DFT results

Calculations on v$_{\mathrm{S}}^{0}$ in ordered W$_{0.5}$Mo$_{0.5}$S$_{0.5}$Te$_{1.5}$ (P3m1, trigonal) (24-site supercell, all Δμ = 0 relative to the elemental phases) with r2SCAN+rVV10 yield a formation energy of 3.77 eV.
With optB88-vdW, we obtain for a neutral Cl vacancy in La2CCl (R-3m) (28-atom cell, from the pure elements) (remark: doubtful: it includes the strain energy of another functional's geometry) a formation energy of 4.73 eV.
With LAK, we obtain for a neutral O vacancy (site 3 of 5) in coesite (SiO2) (C2/c) (24-atom cell, O-rich) (remark: doubtful: it includes the strain energy of another functional's geometry) a formation energy of 6.50 eV.
Calculations on B$_{\mathrm{i}}^{0}$ in C49 TiSi$_{2}$ (in the silicon-rich limit, using a cell of 30 atoms) with LAK (remark: doubtful: it includes the strain energy of another functional's geometry) yield a formation energy of 2.78 eV.
Calculations on B$_{\mathrm{Al}}^{0}$ in AlBN$_{2}$ (P3m1, trigonal) (36-site supercell, all Δμ = 0 relative to the elemental phases) with DFT (LDA) (remark: doubtful: it includes the strain energy of another functional's geometry) yield a formation energy of 0.26 eV.
Calculations on O$_{\mathrm{i}}^{0}$ in cuprite Cu$_{2}$O (in the copper-rich limit, using a cell of 24 atoms) with BLYP (remark: doubtful: it includes the strain energy of another functional's geometry) yield a formation energy of 2.22 eV.
With DFT (PBE), we obtain for As$_{\mathrm{i}}^{0}$ in ordered InP$_{0.5}$As$_{0.5}$ (P-4m2, tetragonal) (32-site supercell, all Δμ = 0 relative to the elemental phases) a formation energy of 2.61 eV.
With DFT (PBE), we obtain for O$_{\mathrm{i}}^{0}$ in Pd (27-site supercell, all Δμ = 0 relative to the elemental phases) a formation energy of 1.23 eV.
With PET-MAD-S 1.6 (machine-learned potential), we obtain for v$_{\mathrm{N}}^{0}$ (next to 2 Ti and 4 Zr) in ordered Zr$_{0.4}$Ti$_{0.6}$N (C2/m, monoclinic) (30-site supercell, all Δμ = 0 relative to the elemental phases) a formation energy of 2.84 eV.
Calculations on In$_{\mathrm{Ga}}^{0}$ (site 2 of 3) in ordered In$_{0.5}$Ga$_{1.5}$O$_{3}$ (R3, rhombohedral) (40-site supercell, all Δμ = 0 relative to the elemental phases) with DFT (LDA) (remark: doubtful: it includes the strain energy of another functional's geometry) yield a formation energy of 0.91 eV.
With r2SCAN+rVV10, we obtain for v$_{\mathrm{O}}^{0}$ (next to 1 Ti and 2 Zr) in ordered Hf$_{0.25}$Zr$_{0.5}$Ti$_{0.25}$O$_{2}$ (C222, orthorhombic) (36-site supercell, all Δμ = 0 relative to the elemental phases) a formation energy of 6.31 eV.
With r2SCAN+rVV10, we obtain for a neutral W vacancy (next to 1 Ge and 9 Si) in W4Ge3Si5 (Amm2) (24-atom cell, from the pure elements) (remark: doubtful: it includes the strain energy of another functional's geometry) a formation energy of 3.55 eV.